First-principles data

w-Al<sub>0.67</sub>Sc<sub>0.33</sub>N(0001) capacitor (Pt(111) electrodes, shorted, V = 0), 8 cation planes thick, ordered alloy with zigzag chains of the rarer cation, fcc Pt strained to fit the film, abrupt single-domain model, with 1/3 N removed for each outermost cation at its top interface, polarized toward the top interface, at the interface that the polarization points away from by r2SCAN+rVV10 (remark: not checked against measurements) => areal density of N(film)–Pt(electrode) contacts 10.9 per nm², length of the shortest contact between nitrogen in the film and platinum in the electrode 2.10 Å, mean contact distance d(N_film–Pt_electrode) 2.14 Å, areal density of Sc(film)–Pt(electrode) contacts 14.5 per nm², length of the shortest contact between scandium in the film and platinum in the electrode 2.64 Å, mean contact distance d(Sc_film–Pt_electrode) 3.29 Å